DFT (r2SCAN) run on CaZnGe2O6 (C2/c) finished: G-modulus = 41.0 GPa, E-modulus = 105 GPa, Poisson coefficient = 0.28, mass density = 4.32 g/cm3, bulk modulus = 77.2 GPa, universal elastic anisotropy (AU) = 1.0
DFT (r2SCAN) run on Nb14WIn (P4/mmm) finished: G-modulus = 33.3 GPa, E-modulus = 94.0 GPa, Poisson coefficient = 0.41, mass density = 9.18 g/cm3, bulk modulus = 176 GPa, universal elastic anisotropy (AU) = 1.3
r2SCAN+rVV10 run on BSF (Amm2) finished: G-modulus = 13.4 GPa, E-modulus = 33.7 GPa, Poisson coefficient = 0.26, mass density = 2.02 g/cm3, bulk modulus = 12.1 GPa, universal elastic anisotropy (AU) = 19
DFT (r2SCAN) run on La2CuZnAl6 (P4mm) finished: G-modulus = 55.0 GPa, E-modulus = 135 GPa, Poisson coefficient = 0.23, mass density = 4.74 g/cm3, bulk modulus = 82.3 GPa, universal elastic anisotropy (AU) = 0.51
DFT (r2SCAN) run on La2PtCuSi4 (Amm2) finished: G-modulus = 63.7 GPa, E-modulus = 160 GPa, Poisson coefficient = 0.26, mass density = 7.00 g/cm3, bulk modulus = 110 GPa, universal elastic anisotropy (AU) = 0.14
r2SCAN+rVV10 run on CuIn5Se8 (F-43m) finished: G-modulus = 21.0 GPa, E-modulus = 56.9 GPa, Poisson coefficient = 0.36, mass density = 5.99 g/cm3, bulk modulus = 65.4 GPa, universal elastic anisotropy (AU) = 2.3
DFT (r2SCAN) run on Ni6In2N (P4/mmm) finished: G-modulus = 63.8 GPa, E-modulus = 171 GPa, Poisson coefficient = 0.34, mass density = 9.20 g/cm3, bulk modulus = 177 GPa, universal elastic anisotropy (AU) = 0.10
DFT (r2SCAN) run on Mg2CoRhSb2 (Ibam) finished: G-modulus = 40.9 GPa, E-modulus = 106 GPa, Poisson coefficient = 0.29, mass density = 6.64 g/cm3, bulk modulus = 84.4 GPa, universal elastic anisotropy (AU) = 0.55